Calculated properties

α-cristobalite SiO2(101) terminated by 4.9 non-geminal single silanol groups per nm², reaction O-GaEt2* → O-Ga(CH2CH2)* + C2H6 (hydrogen transfer between ligands; following O-H* + GaEt3 → O-GaEt2* + C2H6; the grafted Ga is bonded to one O and one OH of the surface), 1.63 nm² surface cell | rev-vdW-DF2//r²SCAN+rVV10 (remark: not checked against measurements) | reaction energy to the separated products: 2.32 eV
polar orthorhombic HfO2 (No. 29), Si atom occupying a Hf lattice site next to a C atom occupying an O lattice site, charge +1, at a 4-fold site of O, C1 symmetry, local vibrational mode: the 2nd highest of 4, mainly a stretch of O-Si | PBEsol at r²SCAN's lattice (remark: its lab check passed, but had no case like this) | harmonic vibrational frequency: 848 1/cm
gaseous SiClBr2I, name: dibromochloroiodosilane | G0W0@ωB97X-D3(BJ)//ωB97X-D3(BJ) | binding energy of occupied level 1, counted from the highest, with levels of like energy grouped: 10.3 eV | binding energy of occupied level 2, counted from the highest, with levels of like energy grouped: 11.1 eV | binding energy of occupied level 3, counted from the highest, with levels of like energy grouped: 11.4 eV | binding energy of occupied level 4, counted from the highest, with levels of like energy grouped: 11.7 eV | binding energy of occupied level 5, counted from the highest, with levels of like energy grouped: 12.5 eV | binding energy of occupied level 6, counted from the highest, with levels of like energy grouped: 13.9 eV
bare tetragonal SrTiO3(001), TiO2-ended, ordered monolayer of the amine C6H7N (R-NH2 → RNH2*, R = phenyl), coverage 3.3 molecules nm⁻², 1 per surface cell | r²SCAN+rVV10 on rev-vdW-DF2 geometries (remark: not checked against measurements) | per-molecule reaction energy ΔE_r (from the uncoated surface and gaseous reactant, ΔE_r < 0 favorable): -1.50 eV
wurtzite ZnO(0001) with a bridging hydroxyl coverage of 5.6 OH/nm², reaction O-InMe(dmp)* + H2O → O-In(OH)(dmp)* + CH4 (co-reactant's ligand exchange; following O-H* + InMe2(dmp) → O-InMe(dmp)* + CH4; the grafted In is bonded to one O and one OH of the surface; dmp = 3-dimethylaminopropyl), 1.08 nm² surface cell | transition-state theory on ωB97M-V//r²SCAN+rVV10 (remark: r2SCAN+rVV10 missed its lab check on barriers; a higher saddle may lie on the way; other bonds change too; the polar slab has an unscreened field; the reference surface relaxed to a lower form) | log10 of the surface reaction rate constant in s⁻¹, starting from the adsorbed state, at 400 °C: 2.0
diamond cubic Si (Fd-3m), Au on Si's site next to interstitial Na, charge +1, spin 1/2, about Cs symmetry, nucleus: Si with 4 Si at 2.33 to 2.36 Å, 2.33 Å from the atom with the most spin, mean of 2 alike | PBEsol on HSE06 geometries (remark: the ground state is unsure) | site spin magnetisation (Voronoi-cell integration): 0.033 electrons
amorphous Si2N2O surface with 1.7 NH2/nm², 3.4 OH/nm² and 3.4 NH/nm², etch step (*N)(*O)2SiF + HF(g) + HF(g) → (*N)(*O)SiF2 + *OH + HF(g) (HF breaking the Si-O back bond, with a second HF as the proton's relay), initial d(Si–F) = 1.59 Å, d(Si–O) = 1.62 and 1.62 Å, d(Si–N) = 1.70 Å at the reacting Si, cleaved bond 1.62 Å, cell area 1.18 nm² | HSE06-D3(BJ)//r²SCAN+rVV10 (remark: r2SCAN+rVV10 missed its lab check on barriers; its edge-sharing tetrahedra may be unusually reactive; one patch of a glass that a learned potential made; one site of one small amorphous model; the surface is metastable, as it has a lower form) | barrier height ΔE‡ above the adsorbed pre-reaction complex: 1.25 eV | energy of the transition state with respect to the infinitely separated reactants: -0.16 eV | reverse barrier from the adsorbed products: 0.77 eV
Nd-doped wurtzite GaN with Nd on 33.3% of cation sites, unstressed single-domain crystal, disorder represented by a single Ga32Nd16N48 quasirandom cell | PBEsol (remark: not checked against measurements) | stiffness matrix element C11: 192 GPa | stiffness matrix element C12: 106 GPa | stiffness matrix element C13: 107 GPa | stiffness matrix element C33: 210 GPa | stiffness matrix element C44: 45 GPa
clean Ag(111) single-crystal surface, ordered monolayer of the phosphonic acid C6H7O3P (R-PO(OH)2 → RPO3* + H2, R = phenyl), coverage 4.63 molecules nm⁻², 2 per surface cell | rev-vdW-DF2 | average number of bonds to the surface: 7 per molecule | mean bond length between adsorbate O and surface Ag: 2.40 angstrom
H2 adsorbed on Si-terminated PtSi(011) (axes b < a < c) precovered with 15.8 Si per nm², 1.58 nm² cell | optB88-vdW//rev-vdW-DF2 (remark: the same calculation in rev-vdW-DF2 missed its lab check on clean surfaces; an adsorbed state may be short-lived; the search may have missed a lower arrangement of the layer) | E_ads − E_ads(clean surface), positive if weaker: -0.01 eV
rutile TiO2, Rh atom occupying a Ti lattice site, charge +1, spin 1, about Cs symmetry, nucleus: O with 1 Rh at 1.96 Å and 2 Ti at 1.96 to 2.00 Å, 1.96 Å from the atom with the most spin, mean of 4 alike | PBEsol on HSE06 geometries | isotropic ¹⁷O HFCC: -2.42 MHz | anisotropic ¹⁷O hyperfine coupling constant b (A∥ = a + 2b): -7.82 MHz | ¹⁷O C_Q: -4.66 MHz | site spin magnetisation (Voronoi-cell integration): 0.095 electrons
O vacancy with added N near the amorphous HfO2/amorphous Al2O3 interface, at a depth of 0.1 Å in amorphous Al2O3 from interface 1 | HSE06 (remark: one site in one model; the defect moves or rebonds away from this site; its depth differs with its charge) | net spin moment of the cell at charge +4: 1 μB | shortest interatomic distance from the N atom to a bonded neighbour, O, charge state +4: 1.303 angstrom | atomic charge of N in the intrinsic atomic orbital basis, charge state +4: 0.15 e | largest Hirshfeld-projected spin on any one atom, an N atom, charge state +4: 0.55 μB
reaction Rh(cod)(Cp)* → Rh(cyclo[CCHCHCHCH])(cod)* + H* on Rh(211) precovered with 7.9 O per nm², 1.78 nm² cell, cod: 1,5-cyclooctadiene | rev-vdW-DF2 (remark: this method missed its lab check on clean surfaces' barriers; the surface itself rearranges; the layer rearranges into a higher form than its reference, and a lower one may exist; an adsorbate's ring lies on the surface, and has nearly left its metal) | activation energy from the adsorbed reactant: 1.12 eV
amorphous In-Ga-Zn oxide (In:Ga:Zn = 1:1:2), O atom (bonded to 2 In and 2 Zn at 1.90 to 2.39 Å), defect-free, quenched sample 8 | LAK on r²SCAN geometries (remark: such values missed their lab check; a learned potential made the glass) | nuclear quadrupole coupling constant C_Q of ¹⁷O: 1.96 MHz
As dangling bond (backed by two Ga and one As) with S in place of the As near the interface of Al2O3 on As-terminated GaAs(001), interface 2: GaAs(001)/Al2O3, lower GaAs face, As termination, 1.2 Å into GaAs | HISS (remark: one site in one model; not checked against measurements) | passivation reaction energy (negative if exothermic) exchanging atoms with orthorhombic S8 and grey As (Fermi level at mid-gap of GaAs): -0.17 eV
uncovered (111) face of copper, C atom (bonded to N and 3 C) of intact adsorbed tBuNHNH2, adsorbed at a surface density of 1.14 × 10¹⁴ per cm² | RPBE ΔSCF on r²SCAN+rVV10 geometries (remark: its lab check passed, but had no case like this; the hole is probably overscreened in this small cell) | C 1s core-level binding energy (CLBE, Fermi-level reference, aligned to one measured peak): 286.91 eV